SrInPuCl6 [P-31c, no. 163] by r²SCAN+rVV10 -> net magnetic moment 0.56 μB/atom
TiCoGa [R3m] by r2SCAN -> net magnetic moment 0.00 μB/atom
NaMoP2O7 [P21/c, no. 14] by r²SCAN+U -> net magnetic moment 0.00 μB/atom
Bi2NiGeO6 [R3, no. 146] by r²SCAN+U -> net magnetic moment 0.00 μB/atom
Fe2RhSi [P4mm, no. 99] by r2SCAN -> net magnetic moment 1.28 μB/atom
ZrTiFe2 [P4/mmm] by r2SCAN -> net magnetic moment 0.34 μB/atom
MnAgZn6 [P4/mmm, no. 123] by r2SCAN -> net magnetic moment 0.43 μB/atom
UIr2Zn20 [Fd-3m, no. 227] by r2SCAN -> net magnetic moment 0.11 μB/atom
C18H8CuF4N2O4 [P-1, no. 2] by r²SCAN+rVV10 -> net magnetic moment 0.03 μB/atom
NpNiAsN [P4/nmm, no. 129] by r2SCAN -> net magnetic moment 0.00 μB/atom
TaMn2Pd8 [C2/m] by r2SCAN -> net magnetic moment 0.00 μB/atom
MnCuAuGa [F-43m, no. 216] by r2SCAN -> net magnetic moment 1.02 μB/atom